DFT results

| Formula | System | Theory | Remark | Result |
|---|---|---|---|---|
| bare Ru(0001) slab | reaction C3H4F3S* → C3H4F3* + S* at a full inhibitor layer of CF3C2H4SH (bound by CF3C2H4SH → C3H4SF3* + ½ H2; 5.7 per nm²), 1.57 nm² of surface per supercell | RPBE//r²SCAN+rVV10 | r2SCAN+rVV10 missed its lab check on layers' densities and losses | energy barrier 1.03 eV |
| amorphous HfO2 with 6.7 OH per nm² | reaction O-[C3H7Cl2Si]* + HfCl4 → O-HfCl3* + [C3H7Cl2Si]Cl* at a full inhibitor layer of trichloro(propyl)silane (bound by Si(nPr)Cl3 + H* → SiC3H7Cl2* + HCl; 2.5 per nm²), less one molecule per cell,, 1.19 nm² cell | r²SCAN+rVV10 | an unconfirmed saddle; one patch of a glass that a learned potential made | q_B(reacting O, TS) from Bader charge analysis -1.29 e; q_B(reacting Si, TS) from Bader charge analysis 2.96 e; q_B(reacting Hf, TS) from Bader charge analysis 2.48 e; q_B(reacting Cl, TS) from Bader charge analysis -0.77 e |